First-principles data

| crystal | space group | system | theory | remark | result |
|---|---|---|---|---|---|
| monoclinic hafnium oxide | P2_1/c | H_{i}-C_{O}, most stable configuration of each charge state | HSE06 hybrid DFT | not checked against measurements | relaxation volume (charge -1, Fermi level at the valence band top) 6.2 Å³; relaxation volume (charge -1, Fermi level at the conduction band bottom) 6.2 Å³; slope of the formation energy with tensile biaxial strain in the (001) plane (charge -1, Fermi level at the valence band top) -102 meV/%; slope of the formation energy with tensile strain under uniaxial stress along [100] (charge -1, Fermi level at the valence band top) -50 meV/% |
| gaseous La(NEtMe)3 | - | - | PBE0-D3(BJ) | - | dipole moment 2.89 D; HOMO energy -5.24 eV; computed HOMO-LUMO gap 4.15 eV; zero-point energy 855.2 kJ/mol; standard entropy at 298 K 615 J/(mol K); harmonic wavenumber of the strongest infrared band 2934 cm-1 |
| HZO (HfZrO4) | Pc | Mn_{Hf} defect, total magnetic moment 2 μB for q = +1 and 3 μB for q = 0 | r2SCAN meta-GGA | the spin is unsure; may be a broken-symmetry spin state; this method missed its lab check | transition level above valence band (+1/0) 0.17 eV; transition level below conduction band (+1/0) 4.30 eV |
| B3 aluminum antimonide | - | Zn_{Al} defect, defect charge -1, carrier-phonon scattering not included | r2SCAN + T-matrix and Boltzmann transport | this method missed its lab check on dopants that give free carriers; the defect's scattering is probably a little low | lattice thermal conductivity at 300 K (1e17 defects/cm³) 62.8 W/(m K); lattice thermal conductivity at 300 K (1e18 defects/cm³) 62.3 W/(m K); lattice thermal conductivity at 300 K (1e19 defects/cm³) 58.0 W/(m K); lattice thermal conductivity at 300 K (1e20 defects/cm³) 39.8 W/(m K); lattice thermal conductivity at 300 K (1e21 defects/cm³) 18.3 W/(m K) |
| amorphous Si3N4 surface with 4.3 NH2 nm⁻² and 4.3 NH nm⁻² | - | Mo(C6H6)2 adsorbed on a full inhibitor layer of acetic acid (bound by AcOH + NH2* → C2H3O2* + NH3; 4.3 per nm²), less one molecule per cell,, 1.16 nm² periodic slab model | transition-state theory on HSE06-D3(BJ)//r2SCAN+rVV10 | not checked against measurements; a structure isn't fully relaxed; one patch of a glass that a learned potential made; the slab has a lower form; with estimated vibrations | Arrhenius activation energy of molecular desorption (250 °C) 0.74 eV; log10 of the rate constant of molecular desorption in s⁻¹ (150 °C) 7.6; log10 of the rate constant of molecular desorption in s⁻¹ (250 °C) 9.3; log10 of the rate constant of molecular desorption in s⁻¹ (350 °C) 10.4 |
| amorphous In2O3 | - | O atom (bonded to 4 In; 3.32 Å from the defect) at an O vacancy (charge 0; the missing O was bonded to 3 In; nearest metals In at 1.9 Å, In at 2.4 Å, In at 3.1 Å, In at 3.7 Å and In at 3.8 Å) | HSE06 on r2SCAN geometries | such values missed their lab check; a learned potential made the glass; the structure isn't a minimum in HSE06; it may ionize in a larger cell; includes a lasting rearrangement of the glass | quadrupole coupling C_Q of ¹⁷O -2.58 MHz |
| scission of Al(CH3)3F* into Al(CH3)3* and F* on γ-TiAl(110) terminated by Al | - | - | harmonic transition-state theory on r2SCAN+rVV10//rev-vdW-DF2 | the same calculation in rev-vdW-DF2 missed its lab check on barriers; the surface itself rearranges; DFT didn't follow the whole path; the slab's lower magnetic state isn't used; further bonds break past the saddle | log10 of the forward rate constant in s⁻¹ (200 °C) 4.0; log10 of the forward rate constant in s⁻¹ (300 °C) 5.3; log10 of the forward rate constant in s⁻¹ (400 °C) 6.2; log10 of the backward rate constant in s⁻¹ (300 °C, per site at unit coverages) 6.3 |
| β-gallium oxide | - | Zn_{Ga} defect, charge 0, spin 1/2, on the Ga site with 4 O at a mean 1.84 Å, about Cs symmetry, nucleus: Ga with 6 O at 1.94 to 2.09 Å, 3.71 Å from the atom with the most spin | DD-PBE0 on HSE06 geometries | - | quadrupole coupling eQVzz/h of ⁶⁹Ga 13.7 MHz; net spin on the atom (in its Voronoi cell) 0.000 electrons |
| amorphous multicomponent oxide with In, Ga and Zn cations in a mole ratio of 4:2:3 | - | O atom (bonded to 2 In, 1 Ga and 1 Zn; 3.44 Å from the defect) at an O vacancy holding one H (charge +1; as H on metal; the missing O was bonded to 1 In, 1 Ga and 2 Zn; nearest metals Zn at 1.8 Å, Zn at 2.1 Å, In at 2.5 Å, Ga at 2.9 Å and Zn at 3.4 Å) | HSE06 on r2SCAN geometries | such values missed their lab check; a learned potential made the glass | quadrupole coupling C_Q of ¹⁷O -3.13 MHz |
| amorphous oxide of In and Ga in the atomic ratio 3:1 | - | Ga atom (bonded to 4 O; 2.39 Å from the defect) at interstitial H (charge -1; as H on metal; nearest metals In at 1.8 Å, In at 2.0 Å, Ga at 2.4 Å, In at 2.9 Å and In at 3.5 Å) | r2SCAN meta-GGA | not checked against measurements; a learned potential made the glass; usually not the lowest form at this charge; includes a lasting rearrangement of the glass; without the cell's charged background, about 0.2 eV higher per unit of positive charge; with the core hole its sign may differ | initial-state Ga 1s binding-energy shift (relative to its element's mean in the defect-free film) 0.23 eV; initial-state Ga 1s binding-energy shift (relative to the same atom without the defect) 0.13 eV |
| cubic yttrium oxide | - | Pt_{i} defect, optimal growth conditions for doping, Pt at 0 eV on a chemical-potential scale where the pure element is 0 | r2SCAN with HSE06 band edges | a lower state may be missing; an unsure finite-size correction; not checked against measurements | formation energy with Fermi level at valence band top (charge +4) -3.71 eV; formation energy with Fermi level at valence band top (charge +3) -2.31 eV |
| gas-phase dissociative electron attachment e⁻ + c-C5F10 → C5F9⁻ (SMILES F[C]1C(F)(F)C(F)(F)C(F)(F)C1(F)F) + F | - | parent molecule: decafluorocyclopentane | r2SCAN-D4//ωB97X-D3(BJ) | not checked against measurements | thermochemical threshold energy at 0 K 1.59 eV |
| otherwise Cl-passivated Si(001)-2×1 surface with rebonded SB steps | - | reaction Cl* + H* → HCl(g) (recombinative desorption) at two neighbouring rebonded atoms at a step's foot (Si-Cl and Si-H), 4.73 nm² simulation cell | HSE06-D3(BJ)//r2SCAN+rVV10 | r2SCAN+rVV10 missed its lab check on barriers; the saddle may be that of another motion | activation barrier 2.89 eV; reverse barrier (from the adsorbed products) 0.05 eV; overall barrier (largest rise from any state to a later one, desorption included) 3.13 eV |
| Mo(NMe2)4 adsorbed on bare Ru(0001) | - | associative (non-dissociative) adsorption at 0.99 nm⁻² | r2SCAN+rVV10 | - | deformation energy of the surface 0.79 eV; deformation energy of the adsorbate 3.92 eV; interaction energy of the deformed adsorbate and surface -9.05 eV; nonlocal dispersion term of the adsorption energy -1.57 eV |
| polar o-ZrO2 with 6.25% of the cations replaced by Ce | - | (001) film with ε_xx = ε_yy = 0% in the film plane, one Zr30Ce2O64 SQS supercell, homogeneous reversal, former spacer layers carrying the polarization afterwards and former polar layers acting as spacers | DFT-LDA | the same calculation in r2SCAN+rVV10 missed its lab check; real films switch at far lower fields | intrinsic coercive field from the path's steepest slope (forward) 8.3 MV/cm; intrinsic coercive field from the path's steepest slope (backward) 8.1 MV/cm |
| reactant complex of the gas-phase reaction MoH2Cp2 + Si(O)(OSiH3)2 → MoH(OSiH(OSiH3)2)Cp2 | - | singlet; second reactant: a molecular model of a silanone, which is an Si=O; surface modeled: silica | ωB97X-D3(BJ) | - | entropy at 298 K and 1 bar relative to the separated reactants -206.3 J/(mol K); Mo-Si distance (additional bond between the two reactants) 2.70 Å; Mo-Si Mayer bond order (additional bond between the two reactants) 0.48; total Hirshfeld charge on the first reactant's atoms 0.61 e |
| clean molybdenum (110) surface | - | reaction Ru(PhEt)(Et-chd) → C16H21Ru* + H* (by C-H scission; Ru(PhEt)(Et-chd) = (1-ethyl-1,4-cyclohexadiene)(ethylbenzene)ruthenium), in-plane cell area 1.12 nm², pressure of the gas 10 Pa | transition-state theory on optB88-vdW//r2SCAN+rVV10 | r2SCAN+rVV10 missed its lab check on sticking probabilities; crowded by its periodic images | log10 of the reverse rate constant in s⁻¹ (250 °C) 6.3; log10 of the reaction probability per collision (250 °C) 0.0 |
| fluorine substituting for oxygen in amorphous indium zinc oxide with In:Zn = 1:2 | - | Fermi level at the CB minimum, reservoirs ½F2 and ½O2 | HSE06 (relaxed in HSE06) | a learned potential made the glass; not checked against measurements; the sites that gave a value needn't be typical; some sites trap no further electrons; some of its traps are shallow in r2SCAN, and may ionise in a larger cell | standard deviation over sites of the formation energy (charge -1) 0.61 eV |
| gaseous BuPO3H2 | - | name: butylphosphonic acid | binary-encounter-Bethe (BEB) theory on Hartree-Fock orbitals with an ωB97M-V threshold | not checked against measurements | total electron-impact ionization cross section at 12 eV 0.114 Å²; total electron-impact ionization cross section at 15 eV 1.02 Å²; total electron-impact ionization cross section at 20 eV 4.25 Å²; total electron-impact ionization cross section at 30 eV 9.93 Å²; total electron-impact ionization cross section at 50 eV 15.3 Å²; total electron-impact ionization cross section at 70 eV 16.9 Å² |
| gaseous WF5(NEtMe)⁺ | - | doublet, cation of: (ethylmethylamido)pentafluorotungsten | ωB97X-D3(BJ) | the ion is at best metastable | largest F-W-N angle 179 degrees |
| H2O bound to hydroxylated α-Al2O3(0001), areal density of bridging OH 15.3/nm² | - | associative (non-dissociative) adsorption at 0.73 nm⁻² | rev-vdW-DF2//r2SCAN+rVV10 | not checked against measurements | adsorption energy (negative if bound) -0.66 eV |
| Pd(100) with one Pd atom 1.9 Å below the surface replaced by Sb | - | - | RPBE on rescaled rev-vdW-DF2 geometries | the same calculation in rev-vdW-DF2 missed its lab check on pure metals | substitution energy (Sb taken from gaseous SbH3 minus 3/2 H2, Pd returned to solid Pd) -3.01 eV; segregation energy (from the like site 3.9 Å deep, negative if this site is favored) -0.07 eV |
| heavily antimony-doped β-Ga2O3 (C2/m) with dopants occupying 8.33% of the gallium sites (3.2×10²¹ atoms/cm³) | - | periodic array of neutral dopants, site beside 6 O, at the undoped r2SCAN lattice, site symmetry m | r2SCAN meta-GGA | not checked against measurements | lattice strain along a if the cell were freed 0.859 %; lattice strain along b if the cell were freed 2.054 %; lattice strain normal to a and b if the cell were freed 1.119 %; linear lattice strain per dopant density 4.24 Å³; computed change in the band gap from the dopants' lattice strain alone -0.323 eV |
| the reaction SiH3SiH2SiH2* → SiH2SiH2* + SiH3* on Si/Ti-terminated C54-TiSi2(131) (axes a < b < c) | - | - | harmonic transition-state theory on r2SCAN+rVV10//rev-vdW-DF2 | the same calculation in rev-vdW-DF2 missed its lab check on barriers; a bond is so stretched that an adsorbate may be little more than its pieces; the path may not begin at the reactant's pose | log10 of the forward rate constant in s⁻¹ (200 °C) 6.6; log10 of the forward rate constant in s⁻¹ (300 °C) 7.7; log10 of the forward rate constant in s⁻¹ (400 °C) 8.5 |